Computed values

Compound	Theory	Remark	Segregation energy, E_seg, with respect to the most stable bulk site in Rh (negative for attraction) [eV]
Pd diffusion along the Σ5 (210)[001] symmetric tilt grain boundary in fcc Rh	DFT-r2SCAN	this method missed its lab check	-0.42